Simulation summary

| formula | symmetry | case | functional | remark | result | observed |
|---|---|---|---|---|---|---|
| Ca3OsO6 | P21/c | - | hybrid DFT (HSE06) | - | calculated band gap 1.1 eV | - |
| molybdenum digermanide | No. 70 | - | DFT (r2SCAN) | - | ρ_calc 8.72 g/cc; atomisation energy per atom 4.46 eV per atom; DOS(E_F) 0.084 per eV per atom | MoGe2 (β, MoSi2 type, I4/mmm): density 8.91 g/cm³ (X-ray) |
| MgSc2WTe6 | P1 | - | r2SCAN+rVV10 | - | E_f -0.9 eV per atom | - |
| W3BC2 | No. 187 | - | DFT (r2SCAN) | - | shear modulus 205.3 GPa; Young's modulus 519 GPa | - |
| LuVBi2 | P3m1 | - | r2SCAN+rVV10 | - | total magnetic moment per atom 0.0 μ_B/atom | - |
| CuPtLi2(110) | No. 225 | - | DFT (r2SCAN) | - | specific surface energy 0.9 J/m² | - |
| InMgLaTe4 | No. 82 | - | DD-r2SCANH with spin-orbit coupling | - | DD-r2SCANH minimum direct gap minus fundamental gap 0.04 eV | - |
| Sr2LaScO5 | P21/c | - | DFT (r2SCAN) | - | calculated band gap 4.2 eV | - |
| CuCrS2 | R3m | (10-11) surface | DFT (r2SCAN) | may be polar | specific surface energy 0.7 J/m² | - |
| Mg2LaAsS5 | No. 2 | - | r2SCAN+rVV10 | - | E_f -1.4 eV per atom | - |
| Cr6C | No. 12 | - | DFT (r2SCAN) | - | mean atomic volume 12 Å^3/atom | - |
| IrGdO3 | No. 14 | - | DFT (r2SCAN) | - | ρ_calc 10.13 g/cc; energy above the lowest-energy combination of other phases 84 meV per atom; atomisation energy per atom 6.16 eV per atom; DOS(E_F) 0.27 per eV per atom | - |
| MnSb2O6 | P-31m | (0001) surface | DFT (r2SCAN) | may be polar | specific surface energy 1.6 J/m² | - |
| Nb2SeS2 | No. 63 | - | r2SCAN+rVV10 | - | total magnetic moment per atom 0.0 μ_B/atom | - |
| IrTeO6 | No. 148 | - | DFT (r2SCAN) | - | max. atomic moment 0.92 μB; spontaneous magnetization 0.00 T; magnetic energy difference ΔE = E_other − E_FM (lowest-energy other order) -74 meV per magnetic atom | - |
| W2TaGe | No. 131 | - | DFT (r2SCAN) | - | ρ_calc 16.38 g/cc; energy above the lowest-energy combination of other phases 149 meV per atom; atomisation energy per atom 6.96 eV per atom; DOS(E_F) 0.38 per eV per atom | - |